Relaxed structures from a DFT study of interstitial O near the interface of amorphous Al2O3 on β-Ga2O3(-201)

They can include metastable forms and reference structures, such as a clean host or a free molecule. Learned potentials proposed many of the starting structures, and made any amorphous part.

A periodic cell (Al48Ga60O162), relaxed in r2SCAN:
270
Lattice="10.5862 0 0 0.3246 10.5813 0 0 0 25.3893" pbc="T T T"
Al 0.452 9.929 0.033
Ga 5.95 8.676 0.124
Ga 3.661 6.651 0.228
Ga 7.808 0.139 0.418
Ga 9.861 2.247 0.355
Ga 1.674 4.23 0.45
O 3.362 4.848 0.828
O 5.43 6.933 0.781
O 7.589 9.067 1.029
O 0.966 2.665 1.084
O 0.387 5.509 1.077
O 4.746 9.949 1.097
O 9.571 0.463 1.179
O 3.864 1.909 1.233
O 6.183 4.016 1.158
O 8.371 6.125 1.159
O 6.63 1.431 1.255
O 2.584 7.688 1.281
O 10.467 8.482 1.308
O 1.827 10.421 1.311
O 8.78 3.381 1.397
Ga 6.43 5.871 2.022
Ga 4.318 3.75 2.089
Ga 2.051 1.591 2.23
Ga 8.666 8.011 2.183
Ga 3.189 9.269 2.165
Ga 1.015 7.18 2.251
Ga 5.039 0.783 2.42
Ga 7.245 2.886 2.482
Ga 9.35 4.937 2.482
Ga 10.813 10.099 2.63
O 4.913 5.3 3.13
O 7.093 7.348 3.147
O 2.736 3.199 3.162
O 3.282 0.376 3.288
O 5.476 2.516 3.326
O 9.864 6.701 3.262
O 7.636 4.625 3.356
O 2.047 6.017 3.418
O 4.261 8.175 3.403
O 1.455 8.821 3.409
O 9.229 9.43 3.45
O 0.597 1.066 3.48
O 6.43 10.24 3.492
O 8.301 1.749 3.59
O 10.49 3.911 3.563
Ga 3.755 6.487 3.953
Ga 5.959 8.522 4.007
Ga 7.765 0.085 4.148
Ga 1.627 4.348 4.063
Ga 9.982 2.248 4.157
Ga 3.123 0.524 5.148
Ga 9.709 6.868 5.136
Ga 5.33 2.637 5.185
Ga 7.512 4.756 5.207
Ga 1.321 8.953 5.253
O 4.835 0.946 5.686
O 7.028 3.069 5.743
O 9.216 5.191 5.734
O 0.808 7.266 5.73
O 3.014 9.426 5.731
O 1.969 1.714 5.927
O 4.177 3.836 5.926
O 1.441 4.489 5.923
O 6.36 5.96 5.922
O 3.623 6.603 5.854
O 8.56 8.037 5.945
O 5.818 8.698 5.881
O 7.628 0.237 5.98
O 9.805 2.387 5.997
O 10.723 10.164 5.971
Ga 2.599 3.247 6.935
Ga 4.804 5.383 6.927
Ga 4.045 8.343 6.921
Ga 6.199 10.458 6.941
Ga 0.42 1.129 7.006
Ga 8.055 1.999 7.005
Ga 10.227 4.13 6.998
Ga 1.849 6.229 6.957
Ga 7.01 7.468 6.952
Ga 9.176 9.585 7
O 2.477 7.777 7.946
O 4.663 9.877 7.946
O 9.23 0.765 8.017
O 6.468 1.435 7.957
O 0.85 2.895 7.983
O 8.679 3.535 8.049
O 3.061 5.016 7.967
O 0.302 5.644 8.006
O 5.234 7.123 7.957
O 7.408 9.195 7.969
O 3.626 2.163 8.121
O 1.479 0.047 8.181
O 5.859 4.328 8.184
O 8.032 6.384 8.231
O 10.223 8.489 8.191
Ga 3.177 0.483 8.721
Ga 5.295 2.65 8.666
Ga 7.534 4.726 8.845
Ga 9.727 6.829 8.793
Ga 1.317 8.957 8.761
Ga 2.932 5.12 9.838
Ga 5.123 7.259 9.819
Ga 7.346 9.291 9.83
Ga 8.936 1.025 9.924
Ga 0.714 3.012 9.851
O 0.158 1.345 10.368
O 2.427 3.441 10.362
O 4.642 5.572 10.371
O 6.835 7.619 10.403
O 9.025 9.773 10.368
O 5.209 2.674 10.502
O 3.035 0.608 10.56
O 10.216 4.293 10.641
O 1.837 6.362 10.648
O 3.992 8.451 10.607
O 1.218 9.089 10.616
O 6.154 10.492 10.551
O 7.476 4.755 10.742
O 9.629 6.992 10.66
Ga 6.701 1.465 11.243
Ga 1.278 0.291 11.57
Ga 3.522 2.353 11.592
Ga 10.047 8.769 11.646
Ga 4.607 10.013 11.629
Ga 5.594 4.529 11.652
Ga 0.3 5.845 11.671
Ga 7.85 6.67 11.738
Ga 2.452 7.911 11.651
Ga 8.816 3.876 11.871
O 6.386 2.973 12.491
O 1.956 1.793 12.578
O 4.008 3.975 12.562
O 2.828 9.607 12.647
O 10.678 10.289 12.639
O 7.519 0.472 12.749
O 4.553 1.076 12.66
O 9.819 2.553 12.74
O 6.287 6.03 12.678
O 8.494 8.201 12.673
O 9.167 5.535 12.812
O 0.673 7.57 12.77
O 5.672 8.905 12.822
O 1.255 4.725 12.883
O 3.453 6.867 12.939
Ga 9.19 0.935 13.335
O 7.507 3.385 13.274
Ga 0.886 3.006 13.377
Ga 2.944 5.176 13.442
Ga 7.337 9.415 13.393
Ga 5.155 7.27 13.459
Al 4.666 1.224 14.415
Al 2.799 9.777 14.406
Al 9.223 5.599 14.634
Al 0.579 7.73 14.58
O 4.452 10.168 14.94
O 6.273 1.672 14.954
Al 7.121 3.263 15.088
O 0.262 6.075 15.142
O 1.318 0.294 15.153
O 9.1 1.044 15.17
O 0.842 2.944 15.213
O 8.814 3.995 15.171
O 2.172 8.293 15.155
O 3.582 2.337 15.339
O 5.766 4.488 15.32
O 2.948 5.085 15.256
O 8.03 6.716 15.335
O 5.341 7.374 15.311
O 7.271 9.495 15.257
O 9.983 8.814 15.412
Al 6.447 6.096 15.947
Al 1.956 1.743 15.978
Al 7.221 0.65 16.122
Al 4.122 3.918 16.104
Al 9.809 2.837 16.191
Al 5.544 9.069 16.157
Al 10.495 10.433 16.163
Al 8.458 8.286 16.397
Al 1.446 5.231 16.454
O 7.759 2.503 16.769
Al 2.331 8.377 16.956
O 5.635 0.121 17.081
O 0.06 1.441 17.151
O 10.612 4.222 17.213
O 6.758 8.098 17.338
O 3.943 9.076 17.268
O 8.689 10.338 17.266
O 2.72 4.226 17.421
O 6.934 5.307 17.446
O 1.547 6.837 17.372
O 1.032 9.527 17.447
O 2.605 1.083 17.553
O 5.12 3.506 17.725
O 9.333 7.221 17.705
Al 4.085 0.159 17.917
Al 6.966 3.454 18.109
Al 1.062 0.492 18.291
Al 8.26 5.955 18.377
Al 3.83 4.127 18.747
Al 0.352 7.439 18.71
Al 7.789 0.467 18.889
Al 10.276 4.118 18.923
O 8.518 4.235 18.935
O 6.699 1.906 19.137
Al 6.627 8.244 19.117
O 10.71 5.763 19.571
O 4.394 0.453 19.662
O 4.182 5.574 19.677
O 7.509 6.795 19.735
O 2.104 7.921 19.65
O 4.927 8.339 19.717
O 7.547 9.588 19.751
O 9.15 0.669 19.924
O 0.486 2.869 19.866
O 10.309 8.59 19.94
O 1.174 0.189 19.956
O 3.5 2.94 20.013
Al 3.607 7.184 20.132
Al 5.254 2.068 20.255
Al 1.957 3.059 20.838
Al 4.428 9.722 20.798
Al 10.536 1.272 20.924
O 5.84 3.723 20.946
Al 1.244 9.121 20.858
Al 9.074 9.581 20.91
Al 5.039 5.299 21.341
Al 0.334 5.818 21.323
Al 7.996 6.49 21.413
O 1.672 4.654 21.679
O 9.246 5.227 21.841
O 4.091 6.86 21.816
O 2.927 9.438 21.771
O 10.619 10.234 21.941
O 5.431 1.474 21.955
O 1.575 1.819 21.972
O 0.91 7.317 22.018
O 8.659 8.02 21.952
O 6.411 6.238 22.08
O 5.556 9.316 22.085
O 9.5 2.204 22.244
O 8.154 10.541 22.327
O 4.295 4.39 22.749
Al 6.17 0.065 22.752
Al 5.619 3.126 22.756
Al 5.482 7.643 22.834
Al 8.895 3.728 22.904
Al 9.264 0.642 23.23
Al 2.659 4.753 23.18
O 7.195 3.701 23.492
Al 3.1 9.412 23.565
Al 1.734 1.716 23.697
Al 0.98 7.364 23.749
Al 8.624 8.274 23.703
O 6.912 7.952 24.001
O 3.054 0.531 24.107
O 2.062 3.404 24.16
O 2.203 6.129 24.221
O 4.269 8.167 24.192
O 9.867 7.027 24.253
O 1.523 8.949 24.267
O 0.231 1.021 24.368
O 5.272 2.41 24.399
O 9.756 4.136 24.414
O 9.411 9.717 24.41
O 6.2 10.494 24.504
O 8.251 1.661 24.674
Al 4.489 0.969 25.149
Al 6.815 2.879 25.154
Al 9.575 5.643 25.306

A periodic cell (Al96Ga120O325, charge +1, net moment 1 μB), relaxed in HSE06:
541
Lattice="10.9108 10.5813 0 -10.2616 10.5813 0 0 0 25.3893" pbc="T T T"
Al 0.467 9.934 0.029
Al 0.788 20.523 0.027
Ga -4.621 8.687 0.115
Ga 5.969 8.685 0.112
Ga 3.672 6.66 0.215
Ga 3.996 17.239 0.223
Ga -0.714 2.256 0.348
Ga 1.686 4.237 0.435
Ga -2.429 10.728 0.423
Ga 8.155 10.728 0.419
Ga -0.387 12.835 0.357
Ga 2.008 14.818 0.445
O 3.372 4.857 0.815
O -5.143 6.944 0.771
O 5.443 6.944 0.769
O 3.694 15.437 0.823
O -2.983 9.08 1.026
O 7.605 9.078 1.023
O 0.983 2.671 1.073
O 0.4 5.517 1.065
O -5.824 9.954 1.102
O 4.762 9.956 1.101
O 1.308 13.252 1.082
O 0.721 16.098 1.075
O -2.196 6.132 1.159
O 9.915 11.05 1.174
O -0.67 11.051 1.178
O -6.377 12.493 1.233
O 4.204 12.491 1.238
O -4.055 14.597 1.153
O 6.524 14.598 1.159
O -1.873 16.713 1.167
O 2.609 7.692 1.288
O -0.101 8.494 1.314
O -8.742 10.428 1.317
O 1.843 10.427 1.319
O -3.612 12.016 1.258
O 6.971 12.016 1.258
O 2.932 18.272 1.291
O 0.222 19.074 1.317
O -1.782 3.384 1.407
O -1.447 13.966 1.42
Ga -4.142 5.886 2.009
Ga -3.814 16.469 2.007
Ga -5.927 14.342 2.074
Ga 4.658 14.342 2.082
Ga 1.033 7.19 2.24
Ga -1.901 8.027 2.178
Ga -7.375 9.278 2.157
Ga 3.212 9.279 2.155
Ga -8.194 12.182 2.225
Ga 2.395 12.183 2.232
Ga 1.358 17.771 2.249
Ga -1.578 18.608 2.182
Ga -5.199 11.374 2.409
Ga 5.386 11.376 2.412
Ga -1.221 4.947 2.47
Ga -2.997 13.481 2.474
Ga 7.585 13.48 2.474
Ga -0.891 15.528 2.481
Ga 0.251 10.11 2.625
Ga 0.573 20.688 2.625
O 2.753 3.214 3.147
O 4.929 5.314 3.109
O -3.476 7.363 3.138
O 7.107 7.365 3.139
O 5.253 15.896 3.116
O 3.078 13.794 3.158
O -0.701 6.714 3.254
O -6.952 10.969 3.29
O 3.632 10.969 3.294
O -4.762 13.107 3.327
O 5.82 13.106 3.331
O -0.378 17.294 3.265
O -2.929 4.636 3.355
O 2.063 6.032 3.422
O -6.306 8.187 3.414
O 4.279 8.19 3.412
O 1.474 8.833 3.409
O -1.338 9.453 3.447
O 9.244 9.452 3.446
O -2.604 15.216 3.361
O 2.391 16.612 3.431
O 1.8 19.413 3.409
O 0.612 1.08 3.473
O -4.138 10.257 3.507
O 6.445 10.257 3.504
O 0.938 11.66 3.484
O -0.078 3.928 3.559
O 8.637 12.346 3.595
O -1.947 12.35 3.607
O 0.251 14.511 3.578
Ga 3.774 6.498 3.938
Ga 1.645 4.358 4.048
Ga -4.606 8.536 4.001
Ga 5.978 8.538 4.003
Ga 4.101 17.078 3.95
Ga -0.591 2.264 4.137
Ga 8.107 10.684 4.15
Ga 1.976 14.939 4.067
Ga -2.476 10.684 4.151
Ga -0.263 12.847 4.151
Ga -0.841 6.876 5.121
Ga -7.077 11.095 5.146
Ga 3.508 11.102 5.149
Ga -0.514 17.451 5.135
Ga -3.035 4.759 5.201
Ga 1.366 8.956 5.244
Ga -4.891 13.224 5.181
Ga 5.694 13.222 5.188
Ga -2.712 15.342 5.206
Ga 1.696 19.528 5.247
O -1.333 5.204 5.718
O 0.835 7.282 5.735
O -7.529 9.427 5.741
O 3.05 9.435 5.745
O -5.377 11.538 5.708
O 5.206 11.537 5.712
O 7.387 13.658 5.745
O -1.011 15.78 5.735
O 1.166 17.853 5.739
O 3.657 6.605 5.848
O -3.202 13.661 5.759
O 1.479 4.484 5.913
O -1.979 8.045 5.949
O -4.726 8.699 5.886
O 5.856 8.707 5.886
O -6.04 14.413 5.944
O 4.546 14.413 5.948
O 1.815 15.062 5.933
O 3.989 17.18 5.86
O -0.733 2.382 5.984
O -4.181 5.948 5.951
O 0.2 10.162 6.002
O -2.58 10.833 5.995
O 7.998 10.828 5.991
O -8.216 12.285 5.95
O 2.379 12.287 5.972
O -0.401 12.965 6.004
O -3.858 16.534 5.952
O -1.659 18.616 5.963
O 0.518 20.733 5.982
Ga 2.652 3.25 6.943
Ga 4.835 5.386 6.926
Ga 1.884 6.234 6.934
Ga -3.539 7.478 6.944
Ga -6.498 8.341 6.927
Ga 4.085 8.354 6.918
Ga 5.169 15.958 6.94
Ga 0.484 1.129 6.967
Ga -0.316 4.139 6.973
Ga 7.041 7.483 6.956
Ga -1.362 9.579 6.984
Ga 9.218 9.581 6.981
Ga -4.343 10.472 6.956
Ga 6.243 10.477 6.965
Ga 0.821 11.713 6.991
Ga -2.165 12.599 7.009
Ga 8.416 12.603 7.005
Ga 3 13.828 6.966
Ga 0.015 14.719 6.988
Ga 2.215 16.807 6.952
O 2.511 7.781 7.947
O 2.837 18.36 7.943
O 0.889 2.898 7.969
O -1.873 3.572 8.002
O 3.078 5.026 7.955
O 0.338 5.658 7.995
O -5.319 7.123 7.971
O 5.262 7.14 7.95
O -3.135 9.216 7.972
O 7.441 9.22 7.989
O -5.888 9.889 7.952
O 4.7 9.888 7.97
O -0.967 11.365 8.023
O 9.619 11.353 7.994
O -3.73 12.019 7.999
O 6.854 12.023 7.993
O 1.236 13.481 7.988
O -1.544 14.14 8.032
O 3.419 15.605 7.986
O 0.657 16.24 7.994
O -2.509 6.42 8.216
O -0.331 8.523 8.234
O -8.744 10.637 8.202
O 1.853 10.648 8.233
O -6.575 12.761 8.172
O 4.035 12.769 8.212
O -4.387 14.909 8.212
O 6.205 14.899 8.215
O -2.2 16.988 8.242
O -0.009 19.096 8.22
Ga -7.046 11.076 8.73
Ga -4.899 13.227 8.72
Ga -3.022 4.759 8.801
Ga -0.817 6.842 8.791
Ga 1.371 8.96 8.775
Ga 3.557 11.083 8.763
Ga 5.718 13.224 8.784
Ga -2.704 15.325 8.814
Ga -0.499 17.422 8.788
Ga 1.69 19.535 8.76
Ga 0.744 3.038 9.824
Ga 2.898 5.169 9.81
Ga -5.425 7.24 9.835
Ga 5.137 7.312 9.8
Ga -3.23 9.308 9.822
Ga 9.499 11.479 9.846
Ga 1.14 13.617 9.837
Ga 7.336 9.348 9.851
Ga -1.087 11.506 9.876
Ga 3.306 15.732 9.853
O 2.447 3.473 10.344
O 4.604 5.636 10.32
O 0.28 1.353 10.387
O -3.735 7.658 10.417
O 6.836 7.667 10.412
O -1.581 9.827 10.424
O 9.022 9.799 10.407
O 0.606 11.961 10.418
O 2.822 14.051 10.404
O 4.992 16.161 10.432
O -4.448 10.489 10.541
O -0.394 4.236 10.624
O -6.594 8.42 10.611
O 3.979 8.457 10.622
O 1.236 9.101 10.638
O 6.178 10.553 10.614
O -7.168 11.207 10.591
O 3.437 11.221 10.626
O 8.35 12.679 10.627
O -5.004 13.319 10.586
O -0.002 14.846 10.6
O 1.569 19.667 10.622
O -3.124 4.884 10.671
O 1.794 6.35 10.675
O -0.936 6.999 10.661
O -2.241 12.704 10.738
O 5.618 13.341 10.651
O -2.821 15.392 10.722
O 2.156 16.921 10.662
O -0.61 17.564 10.657
Ga -3.862 11.976 11.499
Ga -1.937 3.643 11.645
Ga -5.994 9.957 11.617
Ga 4.629 9.987 11.633
Ga -8.936 10.857 11.603
Ga 1.66 10.87 11.635
Ga 6.8 12.095 11.636
Ga -6.782 12.984 11.595
Ga -1.466 14.273 11.624
Ga -4.706 15.201 11.554
Ga 0.226 5.766 11.68
Ga -2.708 6.631 11.718
Ga 2.429 7.887 11.674
Ga -0.519 8.748 11.674
Ga 3.863 12.989 11.657
Ga 6.023 15.106 11.707
Ga 0.604 16.381 11.691
Ga -2.394 17.212 11.72
Ga 2.772 18.454 11.656
Ga -0.196 19.318 11.654
O 4.008 4.021 12.518
O 0.077 10.319 12.618
O -8.304 12.395 12.6
O 2.316 12.395 12.633
O -3.997 16.627 12.645
O 0.426 20.868 12.612
O -4.273 6.068 12.703
O -2.086 8.195 12.659
O -7.725 9.615 12.656
O 2.855 9.623 12.673
O -5.576 11.72 12.652
O 5.06 11.748 12.711
O 7.255 13.879 12.734
O 4.45 14.539 12.656
O -1.759 18.755 12.656
O -0.89 2.576 12.826
O -1.477 5.429 12.77
O 0.663 7.565 12.799
O -4.92 8.914 12.831
O 5.669 8.902 12.837
O 7.835 11.021 12.834
O -2.803 11.06 12.821
O -0.514 13.174 12.841
O -1.114 16.031 12.768
O 1.008 18.136 12.775
O 1.247 4.69 12.865
O -4.025 13.765 12.852
O 1.625 15.27 12.859
O 3.443 6.858 12.952
O 3.782 17.434 12.95
Ga 9.53 11.479 13.346
O -2.86 14.02 13.342
Ga 0.803 2.996 13.379
Ga -3.244 9.372 13.416
Ga 7.349 9.353 13.419
Ga -1.092 11.508 13.352
Ga 1.177 13.589 13.405
Ga 2.913 5.17 13.45
Ga -5.43 7.272 13.466
Ga 5.147 7.262 13.471
Ga 3.3 15.735 13.454
Al 2.787 9.749 14.442
Al -7.773 9.759 14.426
Al -5.587 11.823 14.47
Al 5.021 11.789 14.514
Al 7.234 13.957 14.532
Al -1.423 5.487 14.587
Al 0.55 7.673 14.615
Al -1.057 16.158 14.603
Al 0.919 18.27 14.591
O -6.122 10.18 14.929
O 4.449 10.161 14.936
O -3.982 12.277 15.033
O 6.645 12.337 14.991
O -2.02 3.875 15.068
O 0.197 5.997 15.121
O -8.95 10.844 15.135
O 0.578 16.615 15.122
O 0.746 2.912 15.207
O 2.148 8.265 15.171
O 1.629 10.857 15.152
O -1.207 11.572 15.185
O 9.421 11.564 15.182
O 1.155 13.512 15.236
O -1.466 14.574 15.222
O 6.017 15.105 15.214
O 2.514 18.849 15.153
O 2.903 5.051 15.257
O -2.559 6.662 15.31
O -5.232 7.369 15.312
O 5.345 7.379 15.31
O -3.308 9.462 15.27
O 7.267 9.5 15.258
O -6.715 12.916 15.35
Al -3.148 13.863 15.295
O 3.246 15.637 15.261
O -2.226 17.291 15.332
O -0.619 8.773 15.44
O 3.902 12.896 15.364
O -4.503 15.09 15.38
O -0.256 19.362 15.393
Al -4.141 6.057 15.921
Al -8.386 12.308 15.998
Al 2.259 12.295 15.989
Al -3.798 16.721 16.005
Al -3.019 11.188 16.136
Al 7.647 11.261 16.116
Al -6.173 14.497 16.129
Al 4.426 14.49 16.114
Al -0.925 2.737 16.208
Al -5.024 9.042 16.175
Al 5.562 9.069 16.163
Al -0.131 10.404 16.201
Al 10.522 10.375 16.165
Al -0.441 13.434 16.241
Al -2.132 8.203 16.39
Al 8.484 8.318 16.434
Al 1.383 5.183 16.452
Al 1.769 15.792 16.466
O -2.475 13.089 16.854
Al 2.318 8.355 16.979
Al 2.674 18.924 16.956
O 0.119 1.386 17.118
O -4.617 10.668 17.087
O 5.966 10.711 17.056
O 0.389 12.007 17.15
O 8.313 12.843 17.051
O -0.07 4.18 17.182
O 8.724 10.204 17.236
O 0.359 14.794 17.245
O 1.498 6.814 17.347
O -3.816 8.066 17.342
O 6.749 8.061 17.33
O -6.628 9.051 17.251
O 3.94 9.069 17.255
O -1.886 10.346 17.295
O 2.69 4.215 17.433
O -3.641 5.248 17.393
O 1.024 9.517 17.449
O 3.062 14.811 17.433
O 1.871 17.399 17.364
O 1.377 20.062 17.45
O -7.648 11.625 17.541
O -3.304 15.874 17.471
O 2.928 11.641 17.552
O -1.276 7.181 17.711
O -5.151 14.096 17.749
O 5.459 14.089 17.682
O -0.917 17.797 17.713
Al -6.171 10.716 17.915
Al 4.419 10.731 17.918
Al 7.322 13.972 18.087
Al -3.296 14.045 18.189
Al -9.179 11.03 18.288
Al 1.391 11.056 18.292
Al -2.372 5.93 18.375
Al -1.983 16.541 18.396
Al 0.329 7.405 18.707
Al 4.189 14.706 18.745
Al 0.688 18.024 18.71
Al 3.81 4.126 18.761
Al 8.127 11.104 18.828
Al -0.352 4.1 18.912
Al -2.475 11.052 18.908
O -2.103 4.242 18.97
Al 0.016 14.706 18.955
O -1.738 14.828 18.979
Al -3.954 8.243 19.121
Al 6.641 8.257 19.114
O -3.574 12.482 19.163
O 6.97 12.485 19.169
O 0.122 5.739 19.563
O 2.114 7.916 19.618
O 0.448 16.352 19.581
O 2.438 18.494 19.644
O 4.17 5.574 19.681
O -3.101 6.783 19.734
O -5.658 8.344 19.709
O 4.936 8.339 19.709
O 7.559 9.618 19.703
O -5.875 11.029 19.659
O 4.7 11.027 19.663
O 4.523 16.153 19.682
O -2.745 17.391 19.738
O -3.035 9.584 19.754
O 0.47 2.87 19.859
O -0.273 8.577 19.931
O -1.116 11.246 19.941
O 9.475 11.261 19.895
O 0.811 13.448 19.877
O 0.058 19.177 19.933
O -9.086 10.765 19.955
O 1.491 10.764 19.956
O -6.779 13.517 20.018
O 3.827 13.524 20.006
Al 3.613 7.189 20.13
Al 3.942 17.762 20.132
Al -5.031 12.646 20.26
Al 5.559 12.645 20.281
Al 1.936 3.06 20.833
Al 1.247 9.109 20.84
Al -6.161 9.717 20.796
Al 4.43 9.714 20.793
Al 2.285 13.644 20.838
Al -0.058 1.273 20.911
Al -1.503 9.576 20.909
Al 9.07 9.601 20.875
Al 0.279 11.847 20.931
O -4.436 14.305 20.935
Al 1.568 19.7 20.856
O 6.144 14.299 20.977
Al 5.037 5.302 21.339
Al 0.327 5.808 21.314
Al 0.659 16.408 21.331
Al -2.594 6.484 21.411
Al 5.364 15.88 21.356
Al -2.262 17.078 21.415
O 1.667 4.651 21.674
O 1.997 15.239 21.678
O -1.344 5.225 21.841
O -6.485 6.867 21.812
O 4.102 6.865 21.808
O -7.659 9.435 21.768
O 2.929 9.423 21.759
O -1.012 15.813 21.849
O -1.922 8.013 21.939
O 0.036 10.224 21.939
O -1.598 18.61 21.934
O 0.348 20.823 21.924
O 1.562 1.82 21.964
O 0.916 7.306 22.002
O -4.825 12.056 21.955
O 5.739 12.051 21.974
O 1.906 12.401 21.969
O 1.241 17.904 22.02
O -4.173 6.24 22.09
O 6.415 6.237 22.076
O -5.035 9.322 22.083
O 5.555 9.318 22.081
O -1.094 2.204 22.242
O -2.427 10.524 22.344
O 8.153 10.537 22.326
O -0.756 12.782 22.254
O 4.297 4.394 22.745
Al -4.642 13.71 22.749
Al 5.491 7.647 22.825
Al -5.097 7.651 22.83
Al -4.09 10.647 22.752
Al 6.494 10.646 22.752
Al 5.935 13.71 22.766
O 4.616 14.984 22.769
Al -1.698 3.726 22.907
Al -1.362 14.309 22.91
Al 2.659 4.755 23.167
Al -0.988 11.22 23.231
Al 9.591 11.224 23.219
Al 2.978 15.34 23.18
O -3.394 3.693 23.497
O -3.065 14.271 23.483
Al -7.477 9.414 23.559
Al 3.109 9.409 23.553
Al 1.733 1.72 23.685
Al 0.986 7.367 23.732
Al -1.955 8.293 23.684
Al 2.063 12.3 23.692
Al 1.309 17.955 23.749
Al -1.629 18.878 23.679
O -3.665 7.973 23.99
O 6.924 7.966 23.986
O 2.063 3.409 24.148
O -7.208 11.117 24.101
O 3.38 11.11 24.104
O 2.21 6.132 24.21
O -0.713 7.039 24.243
O -6.312 8.168 24.188
O 4.275 8.165 24.184
O 2.379 13.991 24.156
O 2.528 16.716 24.222
O -0.392 17.623 24.25
O 1.534 8.947 24.263
O 1.859 19.536 24.269
O 0.236 1.028 24.364
O -0.838 4.144 24.414
O -1.163 9.723 24.415
O 9.421 9.727 24.406
O 0.565 11.605 24.369
O -4.987 12.995 24.394
O 5.597 12.992 24.408
O -0.516 14.729 24.421
O -4.392 10.5 24.501
O 6.197 10.494 24.502
O 8.584 12.248 24.68
O -1.999 12.25 24.685
Al 4.816 11.548 25.147
Al -5.771 11.555 25.14
Al -3.444 13.454 25.142
Al 7.143 13.453 25.15
Al -1 5.656 25.296
Al -0.678 16.24 25.305
